DFT results

## TlPrTe2 in R-3m
hybrid DFT (HSE06) results
remark: 4f levels left out
calculated least direct gap: 1.81 eV

## rhombohedral Li4LaGe2 in R-3m
r²SCAN+rVV10 results
density: 3.81 g/cm³
energy above competing phases: 36 meV/atom
cohesive energy: 3.22 eV/atom
states at Fermi level: 0.45 per eV per atom

## rhombohedral Mn2TeO6 in R3
r²SCAN+U results
density: 5.10 g/cm³
energy above competing phases: 44 meV/atom
experiment: Mn2TeO6 (trirutile, P42/mnm): density 5.69 g/cm³ (powder, 293 K, pycnometry)

## triclinic Cs3V2O5F4 in P-1
DFT (r2SCAN) results
energy of formation: -2.69 eV/atom

## rhombohedral Y3RhTe4 in R3m
r²SCAN+rVV10 results
bulk modulus: 35 GPa

## orthorhombic PrMnO3
r²SCAN+U fit to orders results
magnon bandwidth by the fit to orders: 162 meV
Curie-Weiss temperature by the fit to orders: 615 K
spin-wave stiffness by the fit to orders: 189 meV Å²
experiment: Curie-Weiss temperature 5 K (antiferromagnetic sample with about 4% Mn4+)

## hexagonal CoNb3S6 in P6_322
DFT (r2SCAN) results
volume: 17.5 Å³/atom

## tetragonal K7Ba4Bi5 in I-4
hybrid DFT (HSE06) results
calculated band gap: 1.10 eV